{"formula": "homogeneous gas-phase silylation step AlCl3 + SiH4 → Al(SiH3)Cl2 + HCl", "xc": "ωB97X-D3(BJ)", "r(Al–Si) for the bond formed in the first product [Å]": 2.42, "Mayer's bond order for the new aluminum-silicon bond in the first-listed product": 0.97, "Hirshfeld atomic charge of aluminum in product 1 [e]": 0.45, "r_H–Cl (new bond in product 2) [Å]": 1.28, "Mayer bond index for the H-Cl bond formed in the second product": 0.99}
{"formula": "AlMe2(OiPr) adsorbed on Si(100)-(2×1), with one H on each dimer atom", "case": "coverage 0.85 per nm², reacted: its O on 1 Si, its Al on 1 Si, inserted into a surface bond, and in the surface 1 Si-Si bond opened", "xc": "ωB97M-V//r2SCAN+rVV10", "remark": "not checked against measurements; counts from the monomer, though the vapour can be largely dimers; other products may be lower", "adsorption energy with surface reaction, referenced to the gas-phase molecule (exothermic negative) [eV]": -1.16}
{"formula": "amorphous In-Ga-Zn-O (In:Ga:Zn = 5:1:6)", "case": "O atom (bonded to 3 In and 1 Ga; to 2 In and 1 Ga without the defect; 3.30 Å from the defect) at interstitial H (charge -1; as a hydroxyl; nearest metals In at 2.6 Å, In at 2.7 Å, In at 2.7 Å, Zn at 2.8 Å and Ga at 2.9 Å)", "xc": "LAK on r2SCAN geometries", "remark": "such values missed their lab check; a learned potential made the glass; metals trap two of the electrons, and in HSE06 such forms are almost never as stable as charge +1; includes a lasting rearrangement of the glass", "¹⁷O NMR quadrupolar coupling parameter C_Q [MHz]": 2.02}
{"formula": "gaseous POF2⁺", "case": "singlet, cation of: difluorooxophosphorus", "xc": "ωB97X-D3(BJ)", "P–O interatomic distance [Å]": 1.421, "distance between the central P atom and a coordinating F atom [Å]": 1.488, "F–P–F interatomic angle [deg]": 106, "F–P–O angle [deg]": 127}
{"formula": "isolated Li⁰–Cl⁰ atom pair", "case": "ΔE = E_pair − ΣE_atom, lowest electronic state identified", "xc": "scalar-relativistic ωB97M-V", "remark": "not checked against measurements", "interatomic potential at 0.25 Å [eV]": 856.6, "interatomic potential at 0.3 Å [eV]": 597.7, "interatomic potential at 0.35 Å [eV]": 424.9, "interatomic potential at 0.4 Å [eV]": 306.3, "interatomic potential at 0.45 Å [eV]": 224.0, "interatomic potential at 0.5 Å [eV]": 166.5}
{"formula": "bare TiN(100)", "case": "surface N atom (bonded to 5 Ti, and to Al of the adsorbate; 0.2 Å above the adsorbate-free surface's top heavy atom) beside intact adsorbed AlCl3, coverage 0.86 per nm²", "xc": "r2SCAN+rVV10", "length of the shortest nitrogen–titanium bond [Å]": 2.22, "distance from N to its farthest bonded Ti neighbor [Å]": 2.25, "nitrogen–aluminum bond distance to the adsorbate [Å]": 1.86}
{"formula": "gaseous Zn(C2H5)F", "case": "10 Pa in a N2 background of 100 Pa", "xc": "unimolecular rate theory on PBE0-D3(BJ)", "remark": "the same calculation in ωB97M-V missed its lab check on main-group rates", "log10(k_tot/s⁻¹) for one-step unimolecular decomposition at 100 °C": -19.3, "log10(k_tot/s⁻¹) for one-step unimolecular decomposition at 200 °C": -12.3, "log10(k_tot/s⁻¹) for one-step unimolecular decomposition at 300 °C": -7.6, "log10(k_tot/s⁻¹) for one-step unimolecular decomposition at 400 °C": -4.3, "temperature at which the total single-step unimolecular decomposition rate constant reaches 0.01 s⁻¹ [°C]": 495}
{"formula": "low-density amorphous InGaZnO4 (4.75 g/cm³)", "case": "O atom (bonded to 1 In, 1 Ga and 2 Zn; to 1 In, 1 Ga and 1 Zn without the defect; 3.55 Å from the defect) at interstitial H (charge -1; as H on metal; nearest metals In at 1.8 Å, Ga at 2.8 Å, In at 3.1 Å, In at 3.1 Å and Zn at 3.2 Å)", "xc": "r2SCAN meta-GGA", "remark": "not checked against measurements; a learned potential made the glass; usually not the lowest form at this charge; without the cell's charged background, about 0.2 eV higher per unit of positive charge; with the core hole its sign may differ", "initial-state ΔBE(O 1s) vs. the O mean in the defect-free film [eV]": -0.38, "O 1s BE shift (initial state only, same atom, defective minus pristine) [eV]": -0.04}
{"formula": "Y3Os8B6", "sg": "Fmmm, No. 69", "case": "r2SCAN-relaxed structure, a < b < c", "xc": "HSE06 + Boltzmann transport with a constant mean free path", "remark": "the same calculation in r2SCAN missed its lab check", "ordinary R_H at 295 K (H ∥ a, low-field limit, negative if electron-like) [×10⁻¹⁰ m³/C]": 1.92, "295 K ordinary Hall coeff. (low field, B along b, − for electrons, + for holes) [×10⁻¹⁰ m³/C]": 9.09, "ordinary Hall coefficient R_0 in the low-field limit (T = 295 K, H ∥ c, negative for electrons) [×10⁻¹⁰ m³/C]": -3.19, "ordinary ⟨R_H⟩ (295 K, B → 0, orientation average) [×10⁻¹⁰ m³/C]": 2.60}
{"formula": "β-Si3N4(0001) with 6.0 NH2 and 6.0 NH per nm²", "case": "surface N atom (bonded to 2 Si, and to Si of the adsorbate; 1.4 Å below the adsorbate-free surface's top heavy atom) beside the adsorbed product of the step N-H* + N-SiHCl2* → (N)2SiHCl* + HCl (earlier: SiHCl3 binds at N-H and loses Cl as HCl), coverage 0.67 per nm²", "xc": "r2SCAN ΔSCF on r2SCAN+rVV10 geometries", "remark": "its lab check passed, but had no case like this; the product may have lower forms", "N 1s core ionization energy (relative to the vacuum level of the surface with no adsorbate, calibrated using one experimental peak) [eV]": 401.00, "N 1s chemical shift referenced to the substrate's own N 1s line [eV]": 0.58, "N 1s XPS shift due to initial-state effects, measured from the substrate's own peak [eV]": 0.50, "relaxation contribution to the N 1s chemical shift with respect to the substrate peak [eV]": 0.08}
{"formula": "H2O on clean C54-TiSi2(001)", "case": "associative (non-dissociative) adsorption at 0.64 nm⁻²", "xc": "optB88-vdW", "remark": "the thin slab distorts; the surface is metastable, as it has a lower form", "minimum O-Ti distance between adsorbate O and surface Ti [Å]": 2.22}
{"formula": "clean Mo(110)", "case": "reaction Ru(EtCp)2 → Ru(EtCp)* + EtCp* (Ru(EtCp)2 = bis(ethylcyclopentadienyl)ruthenium) at a full inhibitor layer of 3-hexyne (bound by hexyne → C6H9* + ½ H2; 3.3 per nm²), 1.54 nm² surface unit cell, gas-phase pressure of 10 Pa", "xc": "transition-state theory on optB88-vdW//r2SCAN+rVV10", "remark": "not checked against measurements; from a constrained structure, not a true saddle; the inhibitors move aside, over an unknown barrier; with estimated vibrations", "base-10 logarithm of the unimolecular rate constant from the adsorbed state in s⁻¹ at 250 °C": -46.6}
{"formula": "hydroxylated m-ZrO2(-111) with 4.5 bridging OH/nm²", "case": "reaction O-H* + Ru(EtCp)2 → O-Ru(EtCp)* + EtCpH (Ru(EtCp)2 = bis(ethylcyclopentadienyl)ruthenium) at a full inhibitor layer of butanethiol (bound by BuSH + OH* → C4H9S* + H2O; 3.0 per nm²), 1.33 nm² surface unit cell, gas-phase pressure of 10 Pa", "xc": "transition-state theory on r2SCAN+rVV10", "remark": "not checked against measurements; from a constrained structure, not a true saddle; with estimated vibrations", "log10 of the first-order pre-exponential factor for reaction of the adsorbed species in s⁻¹ at 250 °C": 12.5, "base-10 logarithm of the unimolecular rate constant from the adsorbed state in s⁻¹ at 250 °C": -22.3}
{"formula": "Si-O bond breaking by F⁻(aq) in SiO2 modeled as a Si(OSiH3)2Cl-OSiH3 cluster", "case": "3 additional explicit H₂O, etchant at 1 mol L⁻¹, associative reaction path", "xc": "PBE0-D3(BJ)/SMD//B3LYP-D4", "remark": "this method missed its lab check; a lower path may exist", "Gibbs free energy barrier at 25 °C (largest rise from the reactants or any preceding minimum) [kJ/mol]": 93.3, "log₁₀(k_TST/s⁻¹) per bond (25 °C, [etchant] = 1 M)": -3.6}
{"formula": "rutile TiO2 with 4 interstitial H and 1 Ti vacancy in 8 formula units", "case": "lowest-energy arrangement identified, unstressed, P1, a ≤ b in the ideal rutile setting, single-domain constant-strain response at 0 K", "xc": "r2SCAN+rVV10 with PBEsol's Born charges and ε∞", "remark": "this method missed its lab check; undoped rutile TiO2 comes out much too soft", "dielectric constant along b between fields of ±1 MV/cm": 82.7, "field-induced polarization at 1 MV/cm along the b axis, for the stiffer field polarity [μC cm⁻²]": 6.30, "charged energy density for a b-axis field of 1 MV/cm with the dielectrically stiffer polarity [J/cm³]": 3.01, "induced polarization along b at 1 MV/cm for the field polarity with the larger response [μC cm⁻²]": 8.17, "energy-storage density W at E = 1 MV/cm (E ∥ b, softer polarity) [J/cm³]": 4.21}
{"formula": "Cr adatom on free-standing graphene with a divacancy having 4 edge C atoms substituted by N", "xc": "HSE06+rVV10 on r2SCAN+rVV10 geometries", "remark": "the same calculation in r2SCAN+rVV10 missed its lab check", "binding strength at the deepest site, measured from the isolated atom (positive if bound) [eV]": 6.92, "ΔE_min (ref. adatom on pristine sheet) [eV]": -6.67}
{"formula": "clean monoclinic HfO2(-111) slab", "case": "reacted HF (split into F (on Hf) and H (on O)), adsorbate coverage of 0.76 per nm²", "xc": "r2SCAN on r2SCAN+rVV10 geometries", "remark": "other products may be lower", "change in the vacuum energy level from the adsorbate-free to the adsorbate-covered surface [eV]": 0.13}
{"formula": "Co(Me-amd)2 adsorbed on Al/Co-terminated CoAl(110)", "case": "Me-amd: N,N'-dimethylacetamidinate", "xc": "optB88-vdW//rev-vdW-DF2", "remark": "the same calculation in rev-vdW-DF2 missed its lab check on binding energies", "Gibbs adsorption energy within the harmonic approximation at 200 °C and 10 Pa [eV]": -1.57, "Gibbs adsorption energy within the harmonic approximation at 300 °C and 10 Pa [eV]": -1.15, "Gibbs adsorption energy within the harmonic approximation at 400 °C and 10 Pa [eV]": -0.74}
{"formula": "AlN", "case": "hydrogen on the nitrogen site (H_N), charge state -1, 1 unpaired electron, off-site H resembling a vacancy-interstitial pair, free-carrier scattering neglected, directionally averaged", "xc": "r2SCAN + T-matrix and Boltzmann transport", "remark": "this method missed its lab check on dopants that give free carriers; the defect's scattering is probably a little low; leaves out scattering by the defect's spin or reorientation; the change in the bonds probably reaches beyond the atoms calculated", "n_defect for a 10% reduction in κ_L at 300 K [cm⁻³]": 2.1e+18, "n_defect for a 50% reduction in κ_L at 300 K [cm⁻³]": 3.3e+19}
{"formula": "a free-standing (101) film of 5 cation layers cut from tetragonal (P42/nmc) Hf0.5Zr0.5O2", "case": "indexed on a 3.6 × 3.6 × 5.2 Å cell, Hf and Zr in alternate planes, with 1 NH3 taken up on each face per 45 Å² cell", "xc": "r2SCAN+rVV10", "remark": "not checked against measurements; it may have no barrier to the lower form; sensitive to the arrangement of H; only metastable", "cation layer 1 effective coordination number (layers numbered from the higher-vacuum-level side)": 5.9, "cation layer 2 effective coordination number (layers numbered from the higher-vacuum-level side)": 6.6, "cation layer 3 effective coordination number (layers numbered from the higher-vacuum-level side)": 6.7, "cation layer 4 effective coordination number (layers numbered from the higher-vacuum-level side)": 6.7, "cation layer 5 effective coordination number (layers numbered from the higher-vacuum-level side)": 6.0}
{"formula": "H2O adsorbed on fluorinated hexagonal La2O3(0001), with 15.0 F per nm²", "case": "associative (non-dissociative) adsorption at 0.83 nm⁻²", "xc": "r2SCAN+rVV10", "remark": "not checked against measurements; one of several forms of this termination; the surface is metastable, as it has a lower form; a bond of the surface opens", "E_slab+ads − E_slab − E_ads,free [eV]": -0.83}
{"formula": "hydroxylated (101) surface of α-cristobalite SiO2 with 4.9 single silanol groups nm⁻²", "case": "etch step (*O)3Si(OH) + H2O(g) + H2O(g) → (*O)2Si(OH)2 + *OH + H2O(g) (H2O breaking the Si-O back bond, with a second H2O as the proton's relay), surface area of 1.63 nm² per cell", "xc": "HSE06-D3(BJ)//r2SCAN+rVV10", "remark": "not checked against measurements", "total adsorption energy of both molecules before reaction, negative if bound [eV]": -1.46, "reaction energy from the separated reactants to the separated products [eV]": 0.38, "energy of the separated products relative to the separated reactants, at the most favourable site found [eV]": -0.05, "ΔE_rxn (separated reactants → adsorbed products, before desorption) [eV]": 0.04}
{"formula": "bare W(110)", "case": "reaction SiMe2Cl2 → SiC2H6* + Cl* + Cl* (in which further bonds part too; SiMe2Cl2 = dichlorodimethylsilane), 1.13 nm² cell", "xc": "r2SCAN+rVV10", "remark": "not checked against measurements; other bonds change too", "reaction energy from the separated reactants to the adsorbed products, with the surface annealed [eV]": -3.67}
{"formula": "amorphous In-Ga-Zn oxide (In:Ga:Zn = 1:3:6)", "case": "Zn atom (bonded to 5 O; 2.42 Å from the defect) at interstitial H (charge +1; as a hydroxyl; nearest metals Zn at 2.4 Å, Zn at 2.5 Å, Zn at 2.7 Å, Ga at 2.9 Å and In at 2.9 Å)", "xc": "LAK on r2SCAN geometries", "remark": "such values missed their lab check; a learned potential made the glass", "electric quadrupole interaction constant C_Q(⁶⁷Zn) [MHz]": -22.1}
{"formula": "the Σ73 (830)[001] symmetric tilt grain boundary in fcc Cu", "xc": "PBEsol + Landauer transport", "remark": "the same calculation in r2SCAN missed its lab check", "specific resistance [fΩ m²]": 0.152, "average electron reflection coefficient [%]": 14.9, "Landauer conductance per unit area [×10¹⁵ S/m²]": 0.9796}
{"formula": "AsBr2⁺ formation from gas-phase AsBr3 (e⁻ + AsBr3 → AsBr2⁺ + Br + 2e⁻)", "xc": "PBE0-D3(BJ)//ωB97X-D3(BJ)", "remark": "not checked against measurements", "thermochemical reaction threshold ΔE(0 K) [eV]": 10.98}
{"formula": "indium interstitial in amorphous InGaZnO4", "case": "Fermi level in the centre of the gap", "xc": "HSE06 on r2SCAN geometries", "remark": "not checked against measurements; a learned potential made the glass", "minimum-energy charge state q [e]": 3}
{"formula": "H transfer from adsorbed CNH to the Ni/Si-terminated NiSi(010) surface (unit cell with b < a < c) to give CN* and H*", "xc": "harmonic transition-state theory on r2SCAN+rVV10//rev-vdW-DF2", "remark": "the same calculation in rev-vdW-DF2 missed its lab check on barriers", "200 °C forward rate constant, log10(k/s⁻¹)": 5.0, "300 °C forward rate constant, log10(k/s⁻¹)": 6.4, "400 °C forward rate constant, log10(k/s⁻¹)": 7.4, "log10 of the backward rate constant in site⁻¹ s⁻¹ at 300 °C and unit coverages": 3.1}
{"formula": "180° domain wall on the (010) plane of Pca2_1 Hf0.929Si0.071O2", "case": "tetragonal mode changing sign across the wall, no offset between polar layers, locally Pbca, one random occupation of a 168-site cell", "xc": "r2SCAN on r2SCAN+rVV10 geometries", "remark": "not checked against measurements", "domain wall formation energy (DWE) [mJ/m²]": 32}
{"formula": "α-SnO", "case": "potassium on the tin site (K_Sn), dopant-favourable growth limit, (Δμ_K, Δμ_Sn) = (-1.5, 0) eV with respect to the elements", "xc": "r2SCAN+rVV10 with HSE06 band edges", "remark": "an unsure finite-size correction; not converged with the cell's size; not checked against measurements", "energy of formation for net charge -1 with the electron chemical potential at the VBM [eV]": 0.62, "midgap formation energy [eV]": 0.48}
{"formula": "vertical heterostructure of anti-aligned MoS2 (bottom, AbA) and WS2 (top, CbC) monolayers", "case": "sites lettered from the bottom, anions in capitals, strained to a common lattice, doped by two symmetric gates, carriers at 300 K, atoms held fixed, steps are vacuum above minus below, each extrapolated to the plane midway between the outermost atoms", "xc": "rev-vdW-DF2", "remark": "the same calculation in r2SCAN+rVV10 missed its lab check", "potential step at a p-type carrier density of 3×10¹³ cm⁻² [mV]": 77.0, "potential step at a p-type carrier density of 1×10¹³ cm⁻² [mV]": 50.6, "potential step at a p-type carrier density of 0.3×10¹³ cm⁻² [mV]": 39.3, "ΔV (undoped) [mV]": 34.0, "step in electrostatic potential with 0.3×10¹³ excess electrons per cm² [mV]": 60.6, "step in electrostatic potential with 1×10¹³ excess electrons per cm² [mV]": 114.9}
{"formula": "gas-phase fragmentation of the AsH(CF3)⁻ anion to H⁻ and neutral As(CF3)", "xc": "ωB97M-V//ωB97X-D3(BJ)", "remark": "not checked against measurements", "dissociation energy (T = 0 K) [eV]": 4.11}